Q: What does r²SCAN give for AlCr4Se8 [F-43m]?
A: The average Bader volume per Al atom is 6.7 Å³, the average Bader volume per Cr atom is 10.6 Å³ and the average Bader volume per Se atom is 29.1 Å³.

Q: What does r²SCAN give for Ru2SeS3 [P2_1]?
A: The average Bader volume per Ru atom is 14.1 Å³, the average Bader volume per Se atom is 17.3 Å³ and the average Bader volume per S atom is 16.0 Å³.